First-principles data

With r2SCAN meta-GGA, we obtain for LaAuZn3 (#107) a DOS at EF with SOC of 0.71 per eV per atom.
Calculations on Au5CdAl2 (#71) with r2SCAN meta-GGA yield a DOS at EF with SOC of 0.31 per eV per atom.
Calculations on La4Te3S (#65) with r²SCAN+rVV10 yield a DOS at EF with SOC of 0.42 per eV per atom.
Calculations on NiAu4Zn5 (#123) with r2SCAN meta-GGA yield a DOS at EF with SOC of 0.30 per eV per atom.
Calculations on Sr2LaTe3 (#164) with r²SCAN+rVV10 yield a DOS at EF with SOC of 0.32 per eV per atom.
With r2SCAN meta-GGA, we obtain for Ba3In9Bi2 (#71) a DOS at EF with SOC of 0.42 per eV per atom.
With r2SCAN meta-GGA, we obtain for EuAu5In (#119) a DOS at EF with SOC of 0.60 per eV per atom.
With r²SCAN+rVV10, we obtain for Sn4SbTe2Se (#10) a DOS at EF with SOC of 0.42 per eV per atom.
With r2SCAN meta-GGA, we obtain for Sr2Pt4AgIn3 (#115) a DOS at EF with SOC of 0.41 per eV per atom.
With r2SCAN meta-GGA, we obtain for HfZrTa2Ge2 (#107) a DOS at EF with SOC of 0.40 per eV per atom.
With r2SCAN meta-GGA, we obtain for ScTaSn (#129) a DOS at EF with SOC of 0.65 per eV per atom.
Calculations on Ca4CuAu3 (Pmm2) with r2SCAN meta-GGA yield a DOS at EF with SOC of 0.57 per eV per atom.
Calculations on Eu(OH)2I (P21/m) with r²SCAN+rVV10 yield a DOS at EF with SOC of 0.73 per eV per atom.
With r2SCAN meta-GGA, we obtain for CaPt4In6 (P-6m2) a DOS at EF with SOC of 0.40 per eV per atom.
Calculations on Ba2Mg5Sn3 (#72) with r2SCAN meta-GGA yield a DOS at EF with SOC of 0.25 per eV per atom.
With r²SCAN+rVV10, we obtain for InAlBi2 (I-42d) a DOS at EF with SOC of 0.02 per eV per atom.
With r2SCAN meta-GGA, we obtain for Hf3Zr4Ti (#25) a DOS at EF with SOC of 1.09 per eV per atom and a cohesive energy with SOC of 5.57 eV per atom.
With r2SCAN meta-GGA, we obtain for Pd3Bi2As2 (#14) a DOS at EF with SOC of 0.48 per eV per atom.
With r²SCAN+rVV10, we obtain for Y3CuTe2 (C2/m) a DOS at EF with SOC of 0.78 per eV per atom.
Calculations on Pt3AuBi8 (R-3) with r²SCAN+rVV10 yield a DOS at EF with SOC of 0.37 per eV per atom.
With r2SCAN meta-GGA, we obtain for Mn2PtGe (#123) a DOS at EF with SOC of 0.43 per eV per atom.
With r2SCAN meta-GGA, we obtain for Y5CuAu4 (#123) a DOS at EF with SOC of 0.47 per eV per atom.
Calculations on YAuAl (#62) with r2SCAN meta-GGA yield a DOS at EF with SOC of 0.50 per eV per atom.
Calculations on D03 TaW3 with r2SCAN meta-GGA yield a DOS at EF with SOC of 0.38 per eV per atom and a cohesive energy with SOC of 7.67 eV per atom.
With r2SCAN meta-GGA, we obtain for ScHfZn (#107) a DOS at EF with SOC of 0.83 per eV per atom and a cohesive energy with SOC of 4.03 eV per atom.
Calculations on Ti3Ga2Sn (#65) with r2SCAN meta-GGA yield a DOS at EF with SOC of 0.50 per eV per atom.
With r2SCAN meta-GGA, we obtain for Sr2Pt3AgAl4 (#115) a DOS at EF with SOC of 0.52 per eV per atom.
With r2SCAN meta-GGA, we obtain for La4Ag3Sn (#139) a DOS at EF with SOC of 0.88 per eV per atom.
Calculations on Ta4ZnSiC2 (#187) with r2SCAN meta-GGA yield a DOS at EF with SOC of 0.32 per eV per atom and a cohesive energy with SOC of 6.92 eV per atom.
With r2SCAN meta-GGA, we obtain for TaRu5Si4 (#123) a DOS at EF with SOC of 0.35 per eV per atom and a cohesive energy with SOC of 6.28 eV per atom.
Calculations on Y2Pt9Sb (#123) with r2SCAN meta-GGA yield a DOS at EF with SOC of 0.44 per eV per atom.
With r2SCAN meta-GGA, we obtain for Rh3Ir5 (Pmm2) a DOS at EF with SOC of 0.99 per eV per atom and a cohesive energy with SOC of 5.99 eV per atom.